Simulation summary

SrNiH6 (R-3m, No. 166), neutral vacancy on the H sublattice, 32-atom host supercell by DFT-r2SCAN => mean outward shift of the defect site's first shell of neighbours -0.068 Å, largest shift of a host atom 0.978 Å
CsLuTe2 (R-3m), (11-20) surface, 4.4 Å film by r2SCAN+SOC (remark: doubtful: it includes the strain energy of another functional's geometry) => surface energy 0.25 J/m2
MgLaRhSi2 (I-4m2, No. 119), Si-site Sn, 1/10 substitution by DFT-r2SCAN => substitution energy 0.51 eV
BaSiTe3 (P-1), (100) surface, 16.9 Å film by DFT-PBEsol => calculated smallest direct gap 0.958 eV
SrMg2Cu2Sn2 (R-3m), (11-20) surface, 11.2 Å film by DFT-PBEsol => surface energy 0.88 J/m2
SrMg2WN4 (Pmn21), neutral Mg vacancy, 32-atom cell by r2SCAN+D3(BJ) => net spin moment of the cell 2 μB, largest spin moment on one atom 0.333 μB
In4PAs3 (Pmn21), (100) surface, 10.7 Å film by DFT-HSE06 => calculated smallest direct gap 1.388 eV
BaFe2Si2 (I4/mmm), (101) surface, 3.8 Å film by HISS => calculated band gap 0.00 eV
SnGe4Si (Pm, No. 6), Sn-site Sb (next to 3 Ge and 1 Si), 1/4 substitution by DFT-r2SCAN => density of states within about 0.4 eV of the Fermi level 0.186 states/eV per atom
Mg2Rh3In (P4/mmm, No. 123), (110) facet, 4.4 Å thick by rev-vdW-DF2 => density of states within about 0.2 eV of the Fermi level 1.470 states/eV per atom
caesium tetraiodomercurate (Cs2HgI4) (P21, No. 4), neutral Cs self-interstitial, 28-atom host supercell by v2-sregTM (remark: doubtful) => net spin moment of the cell 1.014 μB
ScZnCrO4 (Imma, No. 74), neutral Zn antisite on the Cr site, 28-atom host supercell by DFT-r2SCAN (remark: doubtful: the moment doesn't fit the electron count, so bands are partly filled on this k-mesh) => net spin moment of the cell 2.438 μB, largest spin moment on one atom 2.531 μB
wurtzite AlP (P63mc) by PET-OMAD-S+D3(BJ) (machine-learned potential) => formation energy -0.51 eV/atom [lab value: AlP (F-43m): formation enthalpy -39.8 kcal/mol (298 K)]
CoN2O2I (Pnma, No. 62), N-site C (site 1 of 2), 1/16 substitution by HSE06+D3(BJ) (remark: doubtful: the cells may be in different spin or electronic states, so their differences needn't come from the stated change) => calculated widest gap near the Fermi level 2.732 eV, calculated gap between filled and empty levels 2.732 eV, largest spin moment on one atom 1.708 μB
rhombohedral nickel sulphide, (11-20) facet, 18.8 Å thick by PET-OMat-S (machine-learned potential) => surface energy 0.48 J/m2
Cs2MgCl4 (I4/mmm, No. 139), (100) facet, 7.6 Å thick by DFT-r2SCAN => calculated band gap 4.64 eV
TaIrCu4 (F-43m, No. 216), Cu-site Zn, 1/16 substitution by DFT-PBEsol => density of states within about 0.4 eV of the Fermi level 0.368 states/eV per atom
Ca2Zn2In (P4/mbm, No. 127), In-site Pb, 1/6 substitution by r2SCAN+SOC => density of states within about 0.4 eV of the Fermi level 0.545 states/eV per atom
Rh6Al2B (Fm-3m, No. 225), (111) facet, 13.5 Å thick by DFT-r2SCAN => mean distance to the nearest neighbour 2.163 Å, distance between the film's outermost nuclei 11.21 Å, shortest distance between two atoms 1.990 Å
Sn3Ge2Se10 (P-1), neutral Ge-on-Sn antisite (site 2 of 2), 30-atom cell by r2SCAN+D3(BJ) => calculated widest gap near the Fermi level 0.424 eV, calculated gap between filled and empty levels 0.424 eV
Heusler MnCo2Ge, Mn-site Be, 1/8 substitution by DFT-PBEsol => density of states within about 0.4 eV of the Fermi level 0.426 states/eV per atom, spin polarisation near the Fermi level 57.85 %, net spin moment of the cell 35.02 μB, largest spin moment on one atom 2.941 μB
MgZr6Al (P4/mmm) by BLYP => density of states within about 0.4 eV of the Fermi level 0.999 states/eV per atom
Li3BrI2 (Imm2, No. 44) by DFT-PBEsol => calculated widest gap near the Fermi level 4.154 eV, calculated gap between filled and empty levels 4.154 eV
Ge2BiSb3Te8 (Cm, No. 8) by PET-MAD-S 1.6 (machine-learned potential) (remark: doubtful: it includes the strain energy of another functional's geometry) => energy of mixing from GeSb2Te4 and GeBi2Te4 in the R3m structure 0.056 meV/atom